Computed values

| Formula | System | Method | Remark | Dissociation energy at 0 K [eV] |
|---|---|---|---|---|
| dissociation of Mo(CO)(N2)⁺ into Mo(N2) and CO⁺ in the gas phase | - | ωB97M-V//ωB97X-D3(BJ) | not checked against measurements; a ligand is only loosely held, with no true bond | 9.13 |
| the gas-phase dissociation (COF)2⁺ → OCFCO⁺ + F | parent molecule: oxalyl fluoride | ωB97M-V//ωB97X-D3(BJ) | not checked against measurements | 1.70 |
| gas-phase dissociation i-C3F7I⁻ → i-C3F7 + I⁻ | parent molecule: heptafluoro-2-iodopropane | ωB97M-V//ωB97X-D3(BJ) | not checked against measurements | 0.94 |
| the gas-phase dissociation SiCl2(OH2)⁺ → SiCl(OH2) + Cl⁺ | - | ωB97M-V//ωB97X-D3(BJ) | not checked against measurements | 9.29 |
| the gas-phase dissociation HfCp2(OMe)⁺ → HfCp2⁺ + OCH3 | - | ωB97M-V//ωB97X-D3(BJ) | not checked against measurements | 4.90 |
| gas-phase reaction Ni(CO)2(N2)⁻ → Ni(CO)2⁻ + N2 | - | ωB97M-V//ωB97X-D3(BJ) | not checked against measurements; the double hybrid and the other functionals disagree | 0.62 |
| gas-phase dissociation Al(dmae)⁺ → Al + dmae⁺ (rearranged) | dmae: 2-dimethylaminoethoxo | ωB97M-V//ωB97X-D3(BJ) | not checked against measurements | 3.29 |
| gas-phase dissociation GeH2(NMe3)⁺ → GeH2 + NMe3⁺ | - | ωB97M-V//ωB97X-D3(BJ) | not checked against measurements | 1.91 |